According to PBEsol on HSE06 geometries, a Zn$_{\mathrm{Si}}$-C$_{\mathrm{i}}$ pair in Si (charge -1, spin 1/2, about C2v symmetry, nucleus: Si with 4 Si at 2.36 to 2.37 Å, 4.99 Å from the atom with the most spin, mean of 4 alike) (remark: a lower, rearranged state exists; the isotropic part lacks core polarization) has an A$_{iso}$(²⁹Si) of -13.3 MHz and an anisotropic HF interaction constant b for ²⁹Si (defined by A∥ = a + 2b) of -0.30 MHz.